{"compound": "BaNb7O9", "space_group": "P4/mmm", "method": "r²SCAN", "shear modulus G [GPa]": 131, "Young modulus [GPa]": 328}
{"compound": "nickel metavanadate", "space_group": "P2/m", "method": "r2SCAN+U", "shear modulus G [GPa]": 31, "Young modulus [GPa]": 79}
{"compound": "Pb7LaGdTh7Cl48", "space_group": "P1", "method": "r2SCAN+rVV10", "shear modulus G [GPa]": 8, "Young modulus [GPa]": 21}
{"compound": "Ta48AuGe15", "space_group": "P1", "method": "r²SCAN", "shear modulus G [GPa]": 80, "Young modulus [GPa]": 214}
{"compound": "Sr3CuMgP2F3", "space_group": "P-3m1", "method": "r²SCAN", "shear modulus G [GPa]": 43, "Young modulus [GPa]": 106}
{"compound": "Ba9Sc2Hf6O23F2", "space_group": "I4/mmm", "method": "r²SCAN", "shear modulus G [GPa]": 83, "Young modulus [GPa]": 209}
{"compound": "Tc3NiPd2", "space_group": "P63/mmc", "method": "r²SCAN", "shear modulus G [GPa]": 102, "Young modulus [GPa]": 270}
{"compound": "stillwellite-type barium borophosphate", "method": "r²SCAN", "shear modulus G [GPa]": 47, "Young modulus [GPa]": 120}